Sn2Ge8SeS5Te4 in Amm2 by DFT (PBEsol) (remark: doubtful: the cell and its end members may not have kept one structure) => E_mix (ref. SnGe4Se3Te2 and SnGe4S3Te2, both I4mm) -0.571 meV atom⁻¹
Sn2Ge8Se3S3Te4 in Amm2 by HSE06 hybrid DFT (remark: doubtful: it includes the strain energy of another functional's geometry) => E_mix (ref. SnGe4Se3Te2 and SnGe4S3Te2, both I4mm) 3.592 meV atom⁻¹